First-principles data

CaNi3Al2 (P6/mmm), Sr substituting for Ca, 1 in 6; HSE06; energy of substitution 0.46 eV
CsCl-type ruthenium aluminide, Gd incorporated on the Ru sublattice (GdRu), 25% Gd substitution; PBEsol; lattice parameter along the a axis 3.121 Å; mean dopant–neighbour distance over the 8 closest atoms 2.736 Å; ΔV/V (per-atom volumes) 15.32 %
Cu3Au-type PtCu3(111) surface, 6.4 Å slab; AM05 (remark: doubtful); work function 5.04 eV
MgHfSn2 (R-3m, no. 166); MACE-MPA-0 (machine-learned potential); enthalpy of formation -0.17 eV per atom
Ca3Ni8In (R3m, no. 160), neutral Ni vacancy (VNi) (site 1 of 4), 36-site supercell, all Δμ = 0 relative to the elemental phases; LDA (remark: doubtful: it includes the strain energy of another functional's geometry); E_form 1.43 eV
Ta8Nb3(110) surface (C2/m, no. 12), 8.9 Å slab; PBEsol; calculated energy gap 0.00 eV
MgLu2Ge2(100) surface (P4/mbm, no. 127), 7.1 Å slab; PBEsol; work function 3.33 eV
Cu2SnSSe2(110) surface (Cmc21, no. 36), 5.9 Å slab; PBEsol; E_vac − E_CBM 4.60 eV